Calculated properties

Calculations on an S atom (in CH3O3S, which has no bond to the surface; bonded to 3 O and C) of reacted MeSO3H (split into CH3O3S (with no bond to the surface) and H (on N)) on TiN(111) with a complete NH monolayer at the would-be N positions (surface coverage 1.08 nm⁻²) with r2SCAN ΔSCF on r2SCAN+rVV10 geometries (remark: not checked against measurements; an idealized termination; other products may be lower) yield an initial-state part of the S 2p3/2 shift (relative to S bonded to 3 O and C in gaseous MeSO3H, after adding the adsorbate-free surface's work function) of -2.86 eV.